Formula, Space group, System, Functional, Shortest helium-silicon distance [angstrom], Shortest helium-titanium distance [angstrom], off-centre distance of helium from the closest ideal silicon site (vacated) [angstrom], Site-to-site distance d for the He jump [angstrom]
TiSi2, Fddd, "He migration by the interstitial mechanism, at the highest saddle for diffusion in three dimensions, He next to 4 Si and 2 Ti, host Si displaced off the lattice sites", DFT (r2SCAN), 2.08, 2.36, 1.26, 1.90